compound & symmetry & system & theory & remark & calculated electronic band gap [eV] \\
\hline
Mo2CrPdN & P4/mmm & - & SCAN & doubtful & 0.00 \\
ZrPd2O6 & P-31m & (11-20) face, 5.1 Å slab & HSE & - & 2.08 \\